DFT results

| Crystal | Space group | System | Theory | Remark | lg cd at thermal equilibrium, 400 °C, stoichiometric material, cd per lattice site | log10 ceq (per lattice site) at 400 °C, Al-rich by 0.2 at.% | log10 ceq (per lattice site) at 400 °C, Pd-rich by 0.2 at.% |
|---|---|---|---|---|---|---|---|
| PdAl | No. 198 | Al-on-Pd antisite defect | PBEsol + dilute-defect thermodynamics with r²SCAN vibrations | not checked against measurements | -11.1 | -2.7 | -19.4 |